Simulation summary

DD-PBE0 on HSE06 geometries run on diamond cubic Si (space group Fd-3m), interstitial Ti, charge +2, spin 1, about C3v symmetry finished: net spin on all the Si atoms = 0.87 electrons, net spin on all the Ti atoms = 1.14 electrons